crystal	space group	system	functional	result
VW	-	(001) surface slab, roughly 9 Å in thickness, corresponding to a {110} face of the cubic parent	LDA	computed band gap 0.00 eV
CoTi$_2$Ge$_2$	P4/mbm	(1 0 0) facet, slab thickness = 9.1 Å	PBEsol	vacuum work function 4.01 eV